DFT results

Formula & Case & Method & Remark & Activation barrier (from the adsorbed state) [eV] & Transition-state energy (relative to the separated reactants) [eV] & Reverse barrier (from the adsorbed products) [eV] & Overall barrier (largest rise from any state to a later one, desorption included) [eV] \\
\hline
low-cristobalite SiO2(101) with 4.9 single silanol groups per square nanometre & reaction O-SiMe3* + Ta(NMe2)5 → O-Ta(NMe2)4* + SiMe3(NMe2) (inhibitor's displacement; following O-H* + SiMe3(NMe2) → O-SiMe3* + HNMe2; the grafted Si is bonded to one O of the surface), 1.63 nm² slab cell & rev-vdW-DF2//r²SCAN+rVV10 & not checked against measurements; a lower path may exist; the saddle covers only part of the step & 2.70 & 1.82 & 2.45 & 2.70 \\